Q: What does DFT-HSE06 give for Zn₃Al₂Te₆ [No. 146]?
A: The computed Eg (direct) is 2.46 eV.

Task: estimate the DFT-HSE06 result for Mg₂BN₂Br [No. 166].
Answer: computed Eg (direct) 4.19 eV and computed band gap including spin-orbit coupling 3.92 eV